At the HSEsol level, hafnium incorporated on the titanium sublattice (Hf(Ti)) in Nb5Ti (C2/m) (1 out of 4) shows a density of electronic states g(E) within roughly 0.4 eV on either side of the Fermi level of 1.162 states/eV per atom. At the r2SCAN level, Zn5Pd4Rh (P4/mmm) shows an E_f of -0.6 eV atom⁻¹.